Computed values

formula, symmetry, case, functional, theoretical maximum gap around the Fermi energy [eV], theoretical gap between the highest occupied and lowest unoccupied levels [eV]
Mg3Cd2Zn3O8, "P3m1, No. 156", "neutral Zn-on-Cd antisite (site 1 of 2), 64-atom simulation cell", HSE06, 2.219, 2.219